formula & system & functional & remark & result \\
\hline
amorphous mixed oxide of indium, gallium and zinc in the atomic proportions 1:1:2 & Zn atom (neighbours O at 1.82, 1.91 and 2.13 Å; nearest metal Ga at 2.73 Å; 1.85 Å from the defect) at an O vacancy (charge +1; the missing O was bonded to 1 In and 3 Zn; nearest metals Zn at 1.9 Å, In at 1.9 Å, Zn at 2.3 Å, Zn at 2.5 Å and Zn at 3.5 Å) & LAK on r2SCAN geometries & a learned potential made the glass; this form is never the stable one in HSE06 & s-channel spin population in the atom's projector augmented-wave sphere 0.016 electrons; p-projected spin density integrated over the atomic PAW sphere 0.038 electrons; local d spin magnetization in the PAW sphere 0.025 electrons \\
amorphous mixed oxide of indium, gallium and zinc in the atomic proportions 2:3:1 & O atom (neighbours Ga at 1.90 Å (which has 4 O), Ga at 1.93 Å (3 O), Zn at 2.12 Å (5 O), In at 2.48 Å (6 O); 2.84 Å from the defect) at an O vacancy (charge +1; the missing O was bonded to 1 In and 2 Ga; nearest metals Ga at 1.7 Å, In at 2.1 Å, Ga at 2.6 Å, Ga at 2.6 Å and Ga at 3.4 Å) & r2SCAN & a learned potential made the glass; this form is never the stable one in HSE06 & s-channel spin population in the atom's projector augmented-wave sphere 0.008 electrons; p-projected spin density integrated over the atomic PAW sphere 0.072 electrons \\
amorphous InGaZnO4 & O atom (neighbours Ga at 1.87 Å (which has 5 O), Zn at 1.92 Å (4 O), Zn at 1.96 Å (4 O); 2.66 Å from the defect) at an O vacancy holding two H (charge +1; as two H on metals; the missing O was bonded to 1 Ga and 2 Zn; nearest metals Zn at 1.7 Å, Zn at 2.6 Å, Ga at 3.5 Å, Zn at 3.5 Å and Zn at 3.5 Å) & LAK on r2SCAN geometries & a learned potential made the glass; this form is never the stable one in HSE06 & s-channel spin population in the atom's projector augmented-wave sphere 0.004 electrons; p-projected spin density integrated over the atomic PAW sphere 0.071 electrons \\
a-Ga$_{2}$O$_{3}$ & O atom (neighbours Ga at 1.84 Å (which has 5 O), Ga at 1.87 Å (5 O), Ga at 1.90 Å (3 O); 3.86 Å from the defect) at an O vacancy holding one H (charge 0; as H on metal; the missing O was bonded to 3 Ga; nearest metals Ga at 1.8 Å, Ga at 2.0 Å, Ga at 2.2 Å, Ga at 3.2 Å and Ga at 3.3 Å) & LAK on r2SCAN geometries & a learned potential made the glass; this form is never the stable one in HSE06 & s-channel spin population in the atom's projector augmented-wave sphere 0.006 electrons; p-projected spin density integrated over the atomic PAW sphere 0.043 electrons \\
amorphous mixed oxide of indium, gallium and zinc in the atomic proportions 1:2:1 & In atom (neighbours O at 2.11, 2.13, 2.17, 2.17, 2.23 and 2.36 Å; nearest metal Zn at 2.92 Å; 5.3 Å from the defect) at an O vacancy (charge +1; the missing O was bonded to 2 In and 1 Ga; nearest metals Ga at 1.9 Å, In at 2.2 Å, In at 2.3 Å, Zn at 2.9 Å and In at 3.7 Å) & LAK on r2SCAN geometries & a learned potential made the glass; this form is never the stable one in HSE06 & s-channel spin population in the atom's projector augmented-wave sphere 0.002 electrons; p-projected spin density integrated over the atomic PAW sphere 0.002 electrons; local d spin magnetization in the PAW sphere 0.001 electrons \\
amorphous In-Zn oxide (In:Zn = 5:1) & In atom (neighbours O at 2.10, 2.15, 2.18 and 2.19 Å; nearest metal In at 3.15 Å; 2.02 Å from the defect) with the most spin in its sphere at an O vacancy (charge +1; the missing O was bonded to 3 In; nearest metals In at 2.0 Å, In at 2.0 Å, In at 2.3 Å, Zn at 3.4 Å and Zn at 3.5 Å) & LAK on r2SCAN geometries & a learned potential made the glass; it may ionize in a larger cell; this form is never the stable one in HSE06 & s-channel spin population in the atom's projector augmented-wave sphere 0.100 electrons; p-projected spin density integrated over the atomic PAW sphere 0.067 electrons; local d spin magnetization in the PAW sphere 0.000 electrons \\
a-In$_{2}$O$_{3}$ & In atom (neighbours O at 2.09, 2.11, 2.16, 2.17 and 2.24 Å; nearest metal In at 3.06 Å; 2.25 Å from the defect) at an O vacancy (charge +1; the missing O was bonded to 4 In; nearest metals In at 2.0 Å, In at 2.3 Å, In at 2.4 Å, In at 2.8 Å and In at 4.0 Å) & LAK on r2SCAN geometries & a learned potential made the glass; it may ionize in a larger cell; this form is never the stable one in HSE06 & s-channel spin population in the atom's projector augmented-wave sphere 0.008 electrons; p-projected spin density integrated over the atomic PAW sphere 0.015 electrons; local d spin magnetization in the PAW sphere 0.011 electrons \\
amorphous mixed oxide of indium, gallium and zinc in the atomic proportions 1:4:1 & Ga atom (neighbours O at 1.86, 1.95, 2.00, 2.05, 2.08 and 2.10 Å; nearest metal Zn at 2.82 Å; 4.76 Å from the defect) at an O vacancy (charge +1; the missing O was bonded to 1 In and 2 Ga; nearest metals Ga at 1.8 Å, Ga at 2.0 Å, In at 3.1 Å, Ga at 3.2 Å and Zn at 3.3 Å) & LAK on r2SCAN geometries & a learned potential made the glass; this form is never the stable one in HSE06 & s-channel spin population in the atom's projector augmented-wave sphere 0.004 electrons; p-projected spin density integrated over the atomic PAW sphere 0.003 electrons; local d spin magnetization in the PAW sphere 0.001 electrons \\
Ga-Zn-O in the amorphous phase (Ga:Zn at. ratio 1:1) & Ga atom (neighbours O at 1.78, 1.83 and 1.87 Å; nearest metal Ga at 2.83 Å; 2.29 Å from the defect) at an O vacancy holding one H (charge 0; as H on metal; the missing O was bonded to 2 Ga and 1 Zn; nearest metals Zn at 1.9 Å, Ga at 1.9 Å, Ga at 2.3 Å, Zn at 3.3 Å and Ga at 3.3 Å) & r2SCAN & a learned potential made the glass; this form is never the stable one in HSE06 & s-channel spin population in the atom's projector augmented-wave sphere 0.027 electrons; p-projected spin density integrated over the atomic PAW sphere 0.063 electrons; local d spin magnetization in the PAW sphere 0.017 electrons \\
amorphous mixed oxide of indium, gallium and zinc in the atomic proportions 4:2:3 & In atom (neighbours O at 2.12, 2.16, 2.19, 2.20, 2.30 and 2.60 Å; nearest metal In at 3.33 Å; 6.97 Å from the defect) at an O vacancy (charge +1; the missing O was bonded to 2 In and 2 Zn; nearest metals In at 2.0 Å, Zn at 2.2 Å, Zn at 2.6 Å, In at 3.2 Å and In at 3.5 Å) & r2SCAN & a learned potential made the glass; it may ionize in a larger cell; this form is never the stable one in HSE06 & s-channel spin population in the atom's projector augmented-wave sphere 0.006 electrons; p-projected spin density integrated over the atomic PAW sphere 0.001 electrons; local d spin magnetization in the PAW sphere 0.000 electrons \\
Ga-Zn-O in the amorphous phase (Ga:Zn at. ratio 1:5) & Zn atom (neighbours O at 1.96, 1.97, 1.98 and 2.05 Å; H at 1.84 Å; nearest metal Zn at 2.89 Å; 1.84 Å from the defect) at interstitial H (charge 0; as H on metal; nearest metals Zn at 1.8 Å, Zn at 1.8 Å, Zn at 2.7 Å, Zn at 2.9 Å and Zn at 2.9 Å) & LAK on r2SCAN geometries & a learned potential made the glass; this form is never the stable one in HSE06 & s-channel spin population in the atom's projector augmented-wave sphere -0.010 electrons; p-projected spin density integrated over the atomic PAW sphere -0.004 electrons; local d spin magnetization in the PAW sphere 0.067 electrons \\
In-Zn-O in the amorphous phase (In:Zn at. ratio 1:1) & In atom (neighbours O at 2.09, 2.09, 2.11, 2.23, 2.29 and 2.59 Å; nearest metal Zn at 2.89 Å; 4.53 Å from the defect) at interstitial H (charge 0; as H on metal; nearest metals Zn at 1.8 Å, Zn at 1.8 Å, Zn at 2.9 Å, Zn at 3.1 Å and In at 3.6 Å) & r2SCAN & a learned potential made the glass; this form is never the stable one in HSE06 & s-channel spin population in the atom's projector augmented-wave sphere -0.001 electrons; p-projected spin density integrated over the atomic PAW sphere 0.000 electrons; local d spin magnetization in the PAW sphere 0.001 electrons \\